Ba2Zn4Ge3Si [P-4m2] by r2SCAN => reflectivity at 450 nm 54 %, reflectivity at 550 nm 50 %, reflectivity at 633 nm 46 %, reflectivity at 650 nm 45 %
CaPtCuAl5 [Imm2] by r2SCAN => reflectivity at 450 nm 61 %, reflectivity at 550 nm 60 %, reflectivity at 633 nm 57 %, reflectivity at 650 nm 57 %
MgHfNb2N4 [P2/m] by r2SCAN => reflectivity at 450 nm 35 %, reflectivity at 550 nm 58 %, reflectivity at 633 nm 69 %, reflectivity at 650 nm 70 %
Al₂Br₈Rb [C2/m, monoclinic] by r2SCAN+rVV10 => reflectivity at 450 nm 6 %, reflectivity at 550 nm 6 %, reflectivity at 633 nm 23 %, reflectivity at 650 nm 25 %